- Sn₃N₄ [I4̄3d]: GGA-PBEsol VRH Poisson's ratio 0.279, empirical-model Hv 5.960 GPa; vs experimental value: Sn3N4 (γ, spinel, Fd-3m): Vickers hardness 11 GPa
- SrPbTi₂O₆ [I4mm]: SevenNet-0 (machine-learned potential) enthalpy of formation -2.76 eV atom⁻¹
- In₂NP [P3̄m1]: LDA (VWN) DOS near E_F (about ±0.2 eV) 0.411 states/eV per atom, average electron speed at the Fermi level 6.631 10⁵ m/s
- TiPtS₄ [P2/m]: rev-vdW-DF2 calculated E_g (direct) 0.473 eV